DFT results

[DFT-r2SCAN] Ta3NbRe2 (P4/mmm): E_form = -0.36 eV/atom
[DFT-PBEsol] Ga2AlSbAs2 (C222): E_form = 0.00 eV/atom
[DFT-r2SCAN] TaMoRu4Pt2 (I4/mmm): E_form = -0.34 eV/atom
[vdW-DF] Na2MnSnSTe3 (Cm) (remark: doubtful: it includes the strain energy of another functional's geometry): E_form = -0.56 eV/atom
[DFT-PBEsol] In2Al2PBi3 (P-4m2): E_form = 0.05 eV/atom
[DFT-PBEsol] LaAgCuIn3 (P-6m2): E_form = -0.27 eV/atom
[DFT-r2SCAN] IrNiGe2 (Pmc2_1): E_form = -0.31 eV/atom
[LAK] BaCd2O3 (P-3m1): E_form = -1.78 eV/atom
[DFT-HSE06] BeZnCd4S6 (Cm): E_form = -0.87 eV/atom
[DFT-HSE06] HfZrN2 (R-3m) (remark: doubtful: it includes the strain energy of another functional's geometry): E_form = -1.81 eV/atom
[DFT-PBEsol] MgPd2Cu (P4/mmm): E_form = -0.46 eV/atom
[MS-PBEl] SrCuBiF (P4/nmm): E_form = -1.56 eV/atom
[DFT-HSE06] Nb2V3Fe (R-3m): E_form = 0.04 eV/atom
[DFT-HSE06] Nb5W (Cmmm): E_form = -0.01 eV/atom
[PET-OMat-S (machine-learned potential)] Ga3AlSb4 (Pm): E_form = -0.14 eV/atom
[SevenNet-l3i5+D3(BJ) (machine-learned potential)] Lu3ScC2F4 (Cm): E_form = -2.51 eV/atom